Calculated properties

rMS-RPBEl gives Ga2Ir2Mg in P4/mbm, #127 a calculated electronic band gap of 0.00 eV.
PBEsol+DMFT predicts that NbAg3Se2Te2 in Fmm2, #42 has a largest persistent d-electron local moment in the paramagnet of 0.000 μB and a largest instantaneous d-electron local moment of 1.701 μB.
RPA@r2SCAN gives InAlMgSiO6 in R3, #146 a ΔEf of -2.79 eV per atom.
rev-vdW-DF2 gives GePTe3 in R-3 a density of 5.621 g/cc, a mean nearest-neighbour (NN) spacing of 2.612 Å, an a of 6.965 Å, a unit-cell edge length c of 20.52 Å and a mean bond length between the P site and its 6 nearest neighbours of 2.872 Å.
HSEsol gives InBi in Fm-3m a mean density of states in a window of roughly ±0.2 eV centred on EF of 0.547 states/eV per atom and an avg. Fermi velocity vF of 12.43 10⁵ m/s.
N12 gives AgCa2LiCl6 in R3, #146 (external pressure of 1.5 GPa) a strong optical absorption onset E_onset at 10 μm⁻¹ of 5.309 eV, a reflectance at 589 nm of 9.081 %, an index of refraction at 589 nm of 1.863, a 589 nm extinction coefficient of 0.000, an index of refraction at 193 nm of 2.484 and a 193 nm extinction coefficient of 0.533.
r2SCAN meta-GGA gives thallium lead triiodide in Cmcm, #63 ((001) plane strained biaxially by +2.4%) a hole effective mass (harmonic mean over directions) of 0.809 m_e, a strain energy per atom of 4.356 meV atom⁻¹ and an average in-plane stress (tensile positive) of 0.674 GPa.
GGA-PBEsol predicts that Ge5Si4C in Imm2, #44 ((001) plane strained biaxially by +1%) has a V/N of 19.1 A^3/atom.